DFT results

| crystal | symmetry | case | theory | result |
|---|---|---|---|---|
| NbWRu₂Ni₄Si₁₀ | C2 | at 1.5 GPa | r2SCAN meta-GGA | longest distance from W to its first shell of neighbours 2.908 Å; change in volume -0.807 % |
| VW3O8 | Immm | -1.2% uniaxial strain along [001] | r2SCAN meta-GGA | longest distance from W to its first shell of neighbours 2.082 Å; mean transverse strain 0.271 % |
| W₆Mo₃Cr₃C₇N₅ | P1 | -0.5% biaxial strain in the (001) plane | r2SCAN meta-GGA | longest distance from W to its first shell of neighbours 2.250 Å; strain normal to the (001) plane 0.228 % |
| NbW₅Mo | Fmm2 | +1% biaxial strain in the (010) plane | r2SCAN meta-GGA | longest distance from W to its first shell of neighbours 3.247 Å; strain normal to the (010) plane -0.809 % |
| RuWMoO8 | Cm | -1.5% biaxial strain in the (100) plane | DFT (PBEsol) | longest distance from W to its first shell of neighbours 2.140 Å; strain normal to the (100) plane 1.063 % |
| WV₃O₈ | Cmmm | +1% biaxial strain in the (001) plane | r2SCAN meta-GGA | longest distance from W to its first shell of neighbours 1.948 Å; strain normal to the (001) plane -0.713 % |
| ordered W₀.₆Mo₀.₄ | Fmmm | - | r2SCAN meta-GGA | longest distance from W to its first shell of neighbours 2.747 Å |
| ordered Mo₀.₂₅W₀.₇₅Te₂ | Imm2 | +1% biaxial strain in the (010) plane | r2SCAN+rVV10 | longest distance from W to its first shell of neighbours 2.733 Å; strain normal to the (010) plane -0.492 % |